[DFT-r2SCAN] CsKTl2O2 (P-1): one-third of the trace of the high-frequency dielectric tensor = 4.541, static refractive index n(0) averaged over directions = 2.131
[DFT-PBEsol] orthorhombic InN2Sc (Pmm2, orthorhombic): one-third of the trace of the high-frequency dielectric tensor = 9.595, static refractive index n(0) averaged over directions = 3.098
[DFT-PBEsol] cubic O6Sr2TiZr (Fm-3m, cubic): one-third of the trace of the high-frequency dielectric tensor = 5.352, static refractive index n(0) averaged over directions = 2.313, signed birefringence (n_ε − n_ω) = 0.000
[DFT-PBEsol] Pb2HfTiO6 (P4mm): one-third of the trace of the high-frequency dielectric tensor = 6.554
[DFT-PBE] trigonal titanium orthosilicate (P321, trigonal): one-third of the trace of the high-frequency dielectric tensor = 2.743, static refractive index n(0) averaged over directions = 1.656, signed birefringence (n_ε − n_ω) = -0.004
[DFT-PBEsol] rock-salt CaSe (Fm-3m): one-third of the trace of the high-frequency dielectric tensor = 5.841, static refractive index n(0) averaged over directions = 2.417, signed birefringence (n_ε − n_ω) = 0.000; vs observed: electronic permittivity 5.1 (rock-salt), refractive index 2.274 (B1, at 589 nm)
[DFT-PBEsol] wurtzite boron phosphide (remark: doubtful): one-third of the trace of the high-frequency dielectric tensor = 9.258, static refractive index n(0) averaged over directions = 3.043; vs observed: BP (F-43m): refractive index 3; BP (zinc-blende, F-43m): electronic permittivity 8.2
[DFT-PBEsol] monoclinic potassium azide (C2/m, monoclinic): one-third of the trace of the high-frequency dielectric tensor = 2.231, static refractive index n(0) averaged over directions = 1.494; vs observed: KN3 (I4/mcm): electronic permittivity 2.3
[DFT-PBE] PbZrO3 (P4mm): one-third of the trace of the high-frequency dielectric tensor = 6.019, static refractive index n(0) averaged over directions = 2.453, signed birefringence (n_ε − n_ω) = -0.074; vs observed: PbZrO3 (Pbam): electronic permittivity 4.8, refractive index 2.16 (at 589 nm, least principal value)
[DFT-PBE] Al3InN4 (C2/m): one-third of the trace of the high-frequency dielectric tensor = 6.185, static refractive index n(0) averaged over directions = 2.487
[DFT-PBEsol] Y2Sc2AlInN6 (P2/m) (remark: doubtful): one-third of the trace of the high-frequency dielectric tensor = 9.490, static refractive index n(0) averaged over directions = 3.081
[DFT-PBE] Mg4Te3Se (P-43m): one-third of the trace of the high-frequency dielectric tensor = 5.340, static refractive index n(0) averaged over directions = 2.311, signed birefringence (n_ε − n_ω) = 0.000
[DFT-PBEsol] cubic B3H3K (Fm-3m, cubic): one-third of the trace of the high-frequency dielectric tensor = 2.954, static refractive index n(0) averaged over directions = 1.719, signed birefringence (n_ε − n_ω) = 0.000
[DFT-PBEsol] cadmium gallate spinel: one-third of the trace of the high-frequency dielectric tensor = 4.598, static refractive index n(0) averaged over directions = 2.144, signed birefringence (n_ε − n_ω) = 0.000
[DFT-PBE] rhombohedral Cu3SSe3V (R3m, rhombohedral) (remark: doubtful): one-third of the trace of the high-frequency dielectric tensor = 7.917, static refractive index n(0) averaged over directions = 2.814
[DFT-PBE] monoclinic Al4N6ScY (Cm, monoclinic): one-third of the trace of the high-frequency dielectric tensor = 7.277, static refractive index n(0) averaged over directions = 2.698
[DFT-PBEsol] La2AlGaO6 (R-3): one-third of the trace of the high-frequency dielectric tensor = 4.763, static refractive index n(0) averaged over directions = 2.183, signed birefringence (n_ε − n_ω) = -0.041
[DFT-PBE] monoclinic AlInN2 (Cm, monoclinic): one-third of the trace of the high-frequency dielectric tensor = 6.160, static refractive index n(0) averaged over directions = 2.482
[DFT-PBEsol] Al2B3N5 (Imm2): one-third of the trace of the high-frequency dielectric tensor = 4.832, static refractive index n(0) averaged over directions = 2.198
[DFT-PBEsol] Li4SeS (P4/mmm): one-third of the trace of the high-frequency dielectric tensor = 4.182, static refractive index n(0) averaged over directions = 2.045, signed birefringence (n_ε − n_ω) = 0.000
[DFT-PBE] tetragonal AgCuI4Na2 (P-42m, tetragonal): one-third of the trace of the high-frequency dielectric tensor = 3.816
[DFT-PBEsol] Cs3Sb2Br9 (P-3m1): one-third of the trace of the high-frequency dielectric tensor = 4.613, static refractive index n(0) averaged over directions = 2.148
[DFT-PBE] tetragonal Br2CsI2KRb2 (I-4m2, tetragonal): one-third of the trace of the high-frequency dielectric tensor = 2.587, static refractive index n(0) averaged over directions = 1.608, signed birefringence (n_ε − n_ω) = -0.006
[DFT-PBE] tetragonal AlN2Sc (P-4m2, tetragonal): one-third of the trace of the high-frequency dielectric tensor = 5.919
[DFT-PBE] orthorhombic Cl3Cs2HgI3Pd (Fmm2, orthorhombic): one-third of the trace of the high-frequency dielectric tensor = 5.036, static refractive index n(0) averaged over directions = 2.244
[DFT-r2SCAN] monoclinic AlIn2N4Sc (Cm, monoclinic): one-third of the trace of the high-frequency dielectric tensor = 6.067, static refractive index n(0) averaged over directions = 2.463
[DFT-PBE] HfZrO4 (P-4m2): one-third of the trace of the high-frequency dielectric tensor = 5.256, static refractive index n(0) averaged over directions = 2.293, signed birefringence (n_ε − n_ω) = -0.138
[DFT-PBEsol] orthorhombic CdMgS3Zn (C222_1, orthorhombic): one-third of the trace of the high-frequency dielectric tensor = 5.383, static refractive index n(0) averaged over directions = 2.320
[DFT-PBEsol] monoclinic LN (C2/c, monoclinic): one-third of the trace of the high-frequency dielectric tensor = 4.296, static refractive index n(0) averaged over directions = 2.073; vs observed: LiNbO3 (R3c): electronic permittivity 4.5 (single crystal, at 1060 nm, square of refractive index at 1.06 um), refractive index 2.3 (at 488 nm, 298 K)
[DFT-PBEsol] cubic Na8SSe3 (Pm-3m, cubic): one-third of the trace of the high-frequency dielectric tensor = 3.868, static refractive index n(0) averaged over directions = 1.967, signed birefringence (n_ε − n_ω) = 0.000
[DFT-PBEsol] monoclinic Al2AsGa4P5 (Cm, monoclinic): one-third of the trace of the high-frequency dielectric tensor = 10.04, static refractive index n(0) averaged over directions = 3.168
[DFT-r2SCAN] orthorhombic AgBr2Cl3Na4 (Immm, orthorhombic): one-third of the trace of the high-frequency dielectric tensor = 2.890, static refractive index n(0) averaged over directions = 1.700